{"formula": "aluminum", "sg": "Fm-3m, no. 225", "case": "Al interstitial at the (1/2)⟨110⟩ dislocation of 60° character, Burgers vector b = 1/2⟨110⟩, ξ = ⟨110⟩, glide on (111), linear defect density of 1 per 8.5 Å", "xc": "r2SCAN on PBEsol geometries", "remark": "this method missed its lab check; may not be converged with the cell's size", "binding energy to the dislocation (positive = attractive) [eV]": 2.86}
{"formula": "4H-SiC", "sg": "P63mc", "case": "Mg on Si's site next to interstitial F, 4H polytype, charge +1, spin 1, on the quasi-cubic site of Si, about Cs symmetry, nucleus: Mg with 1 F at 1.78 Å, 4 C at 2.03 to 2.23 Å and 3 Si at 2.55 to 2.58 Å, part of the defect, 2.12 Å from the atom with the most spin", "xc": "PBEsol on HSE06 geometries", "remark": "the isotropic part lacks core polarization", "isotropic HFCC of magnesium-25 [MHz]": 2.22, "axial component b of the ²⁵Mg hyperfine tensor (A∥ = A_iso + 2b) [MHz]": 1.47}
{"formula": "first transition state in the aqueous cleavage of the Ge-Si bond of Ge(SiH3)3-SiH3 (a cluster model of SiGe) by F⁻ with NH4⁺", "case": "3 further explicit waters, etchant at 1 mol/L, its parts already together, direct path with no adduct; at this point: Ge-F forms, Ge-O forms and Ge-Si breaks", "xc": "ωB97M-V/SMD//B3LYP-D4", "WBI of the Ge–Si bond to the leaving group": 0.07, "intrinsic atomic orbital partial charge on the central germanium atom [e]": 0.30, "IAO partial charge of the leaving silicon atom [e]": -0.26}
{"formula": "monoclinic HfO2", "sg": "P21/c", "case": "C on O's site next to Mg on Hf's site, charge -1, spin 1/2, on the O site with 3 Hf at a mean 2.08 Å, about C1 symmetry, nucleus: Hf with 7 O at 2.03 to 2.23 Å, 3.08 Å from the atom with the most spin", "xc": "HSE06 hybrid DFT", "remark": "this charge is never the stable one; the isotropic part lacks core polarization", "isotropic component of the ¹⁷⁷Hf hyperfine tensor [MHz]": 33.0, "¹⁷⁷Hf dipolar HFC A_dip (A∥ = A_iso + 2A_dip) [MHz]": 1.87}
{"formula": "otherwise H-covered Si(001)-2×1", "case": "band of the Si-Si stretch of SiH3 bonded to Si (mixed with the motion of the slab's own bonds; one mode per cell) at the reacting site after the step SiH3Cl(g) → SiH3* + Cl* (at the two atoms of one dimer (bare Si and bare Si)), 2.4 nm² cell", "xc": "DFT (PBEsol)", "remark": "not checked against measurements; the product may have lower forms; rough, from few k-points", "IIR per cell (in-plane, x + y) [km/mol]": 3.2}
{"formula": "O_i near the SiO2/GaN interface, both polar faces of GaN", "case": "0.2 Å into the GaN from interface 1, the Ga face, (0001), of GaN against SiO2, bonded to 2 Ga + 1 N at charge +2, bonded to 3 Ga at charge -2", "xc": "HSE06 hybrid DFT", "remark": "one site in one model; this method missed its lab check; includes rebonding", "vertical charge transition level above the GaN VBM (charge +1 → 0) [eV]": 1.93, "E_relax after vertical transition (+1 → 0) [eV]": 1.42, "mass-weighted structural difference between the equilibrium geometries in charge states +1 and 0 [amu^½ Å]": 5.9}
{"formula": "aluminum nitride", "case": "Ge–H defect pair (Ge_Al–H_i), charge +1, spin 1/2, about Cs symmetry, nucleus: Al with 4 N at 1.87 to 1.92 Å, 4.04 Å from the atom with the most spin, mean of 2 alike", "xc": "r2SCAN on HSE06 geometries", "remark": "this charge is never the stable one", "²⁷Al CQ [MHz]": 3.73, "∫(ρ↑ − ρ↓) dV over the atom's Voronoi cell [electrons]": 0.008}
{"formula": "cyclo[CCCH2CHCHCHCHCH] adsorbed on Al/Cu-terminated θ-CuAl2(101)", "xc": "RPBE//rev-vdW-DF2", "remark": "the same calculation in rev-vdW-DF2 missed its lab check", "formation energy relative to CH4(g) and H2(g) [eV]": 11.54}
{"formula": "HNMe2 adsorbed on GaN(10-10), with one NH2 on each top Ga and one H on each top N", "case": "not dissociated, surface concentration 1.01E14 cm-2", "xc": "HSE06-D3//r2SCAN+rVV10", "remark": "not checked against measurements", "E_ads (negative for stable adsorption) [eV]": -0.59}
{"formula": "bilayer of a-ZrO2 on top of a-Al2O3", "case": "O atom (bonded to 1 H at 0.98 Å and 2 Zr at 2.21 to 2.31 Å; bonded to the added H; 5.4 Å into the amorphous ZrO2 from the interface) at interstitial H (charge +1; 5.1 Å into the amorphous ZrO2 from the interface) in a stack", "xc": "r2SCAN ΔSCF on HSE06 geometries", "remark": "atoms' shifts narrowly missed their lab check; one small model of the interface; includes a wider rearrangement of the stack", "ΔEB(O 1s) referenced to the average line position inside the a-ZrO2 layer without the defect [eV]": 1.37}
{"formula": "V_O defect in amorphous In-Si-Zn oxide, In/Si/Zn = 3/1/2", "case": "site-averaged, EF at the CBM, relative to ½O2", "xc": "HSE06 (relaxed in HSE06)", "remark": "a learned potential made the glass; not checked against measurements", "E^f (q = +2) [eV]": 3.03}
{"formula": "the gas-phase ligand exchange BBr2CH2CH3 + Zn(C2H5)2 → BBr(CH2CH3)2 + Zn(C2H5)Br", "xc": "transition-state theory with Eckart tunneling on PW6B95-D3(BJ)//ωB97X-D3(BJ)", "remark": "not checked against measurements; overstated, as the saddle lies below the reactants", "log₁₀ of the rate coefficient in cm³ molecule⁻¹ s⁻¹ at 100 °C in the high-pressure limit": -16.1, "log₁₀ of the rate coefficient in cm³ molecule⁻¹ s⁻¹ at 200 °C in the high-pressure limit": -16.1, "log₁₀ of the rate coefficient in cm³ molecule⁻¹ s⁻¹ at 300 °C in the high-pressure limit": -16.1, "log₁₀ of the rate coefficient in cm³ molecule⁻¹ s⁻¹ at 400 °C in the high-pressure limit": -16.1}
{"formula": "2H-molybdenum diselenide", "case": "I dopant on a Se site", "xc": "HSE06 hybrid DFT", "remark": "not converged with the cell's size; this method missed its lab check on levels", "luminescence band width at 300 K for capture of a hole by the defect with charge 0 [eV]": 0.20}
{"formula": "ZnO", "sg": "P63mc", "case": "wurtzite structure, in tension along [2-1-13], other stresses relaxed", "xc": "r2SCAN meta-GGA", "relative change in volume ΔV/V0 under 20.6% tensile strain [%]": -1.0}
{"formula": "platinum dialuminide", "sg": "Fm-3m, no. 225", "case": "freestanding 1.05-nm-diameter nanowire oriented along the [110] direction, Al14Pt7 per period, 21 atoms in total", "xc": "RPBE on rescaled r2SCAN geometries", "remark": "this method missed its lab check on elements' work functions; partly reconstructed from the ideal cut", "work function [eV]": 4.13}
{"formula": "single adatom of In at a step of type A (square microfacet) on Hf(0001)", "xc": "DFT (PBEsol)", "ΔE(terrace → step foot) [eV]": -0.585}
{"formula": "fivefold-coordinated site on the α-AlF3 (01-12) surface", "case": "ligand transfer F* + GaCl3 → Cl* + GaFCl2, which hands Cl to a top Al atom (originally bonded to 5 F), surface area of 1.92 nm² per cell", "xc": "RPBE//r2SCAN+rVV10", "remark": "not checked against measurements; the ligand ends on another atom", "ΔEr from the lowest-energy bound state found to the separated products [eV]": 1.03}
{"formula": "H-passivated Ge(001)-(2×1)", "case": "reaction SiH2Cl2(g) + H* → SiH2Cl* + HCl(g) (exchange with a surface group; the molecule's Si atom gives one of its own H atoms to the leaving group, and takes the surface's) at a surface Sn atom next to Ge, A = 2.56 nm² per surface cell", "xc": "ωB97M-V//r2SCAN+rVV10", "remark": "not checked against measurements", "energy barrier measured from the adsorbed state [eV]": 1.86, "apparent activation energy (TS relative to the separated reactants) [eV]": 1.52, "reverse barrier from an intermediate [eV]": 1.66, "overall activation energy, largest rise from any state to a later one, with desorption included [eV]": 1.86}
{"formula": "zinc-blende ZnS(110) with 1 ML of H2S (one per surface Zn), one-third dissociated into SH and H", "case": "band of the less bonded S-H stretch of hydrogen-bonded SH2 bonded to Zn (one mode per cell) at the reacting site before the step S-H* + HfCl4 → S-HfCl3* + HCl, in-plane cell area of 1.2 nm²", "xc": "rev-vdW-DF2", "average interatomic distance in the bonds that stretch [Å]": 1.379}
{"formula": "HfSiO4", "sg": "I41/amd", "case": "Cu on Hf's site, charge +1, spin 2, about C1 symmetry, nucleus: Si with 4 O at 1.60 to 1.71 Å, 4.11 Å from the atom with the most spin", "xc": "HSE06 hybrid DFT", "remark": "a lower, rearranged state exists", "∫(ρ↑ − ρ↓) dV over the atom's Voronoi cell [electrons]": -0.008, "s-projected spin magnetization within the atom's PAW sphere [electrons]": -0.003, "l = 1 component of the spin population in the atom's PAW sphere [electrons]": -0.009}
{"formula": "amorphous Ga-Zn mixed oxide with a molar Ga-to-Zn ratio of 1:1", "case": "O atom (bonded to 1 Ga and 3 Zn; 3.61 Å from the defect) at an O vacancy holding one H (charge +1; as H on metal; the missing O was bonded to 1 Ga and 3 Zn; nearest metals Zn at 2.0 Å, Zn at 2.0 Å, Ga at 2.1 Å, Zn at 2.1 Å and Ga at 3.2 Å)", "xc": "r2SCAN meta-GGA", "remark": "such values missed their lab check; a learned potential made the glass; the sign means little, as η is near 1", "¹⁷O C_Q [MHz]": -2.85, "asymmetry ηQ of the quadrupole coupling tensor": 0.93}
{"formula": "amorphous InGaZnO4 with 6.9 OH per nm²", "case": "C atom (in C2H6GaO; bonded to 2 H, C and Ga) of the adsorbed product of the step O-GaEt2* + H2O → O-GaEt(OH)* + C2H6 (earlier: GaEt3 binds at O-H and loses Et as C2H6), coverage 0.86 per nm²", "xc": "PBEsol ΔSCF on r2SCAN+rVV10 geometries", "remark": "not checked against measurements; one small patch, and a learned potential made the glass; the surface is metastable, as it has a lower form; the product may have lower forms", "C 1s binding energy shift referenced to C bonded to 2 H, C and Ga in gaseous triethylgallium [eV]": -0.70}
{"formula": "ruthenium aluminide", "sg": "Pm-3m, no. 221", "case": "Cr dopant on an Al site", "xc": "RPBE on r2SCAN geometries", "remark": "not checked against measurements", "Cr impurity formation energy, referenced to bulk Cr and bulk Al [eV]": 1.16}
{"formula": "amorphous Ga-Zn oxide (Ga:Zn = 1:2)", "case": "O atom (bonded to 1 Ga and 3 Zn; 3.30 Å from the defect) at an O vacancy (charge +2; the missing O was bonded to 3 Zn; nearest metals Zn at 1.8 Å, Zn at 1.9 Å, Ga at 3.0 Å, Ga at 3.1 Å and Ga at 3.2 Å)", "xc": "LAK on r2SCAN geometries", "remark": "such values missed their lab check; a learned potential made the glass; includes a lasting rearrangement of the glass", "¹⁷O C_Q [MHz]": -1.88}